Calculated properties

With PBEsol, we obtain for Al_{Ga} (site 3 of 3) in monoclinic Ga₃Sr₂ (C2/c) (1 of 18 replaced) a density of electronic states g(E) within roughly 0.4 eV on either side of the Fermi level of 0.619 states/eV per atom.
Calculations on neutral V_{Y} in rhombohedral BiYLaTe (R3m) (52-atom host supercell) with HSE06 yield a density of electronic states g(E) within roughly 0.4 eV on either side of the Fermi level of 0.324 states/eV per atom.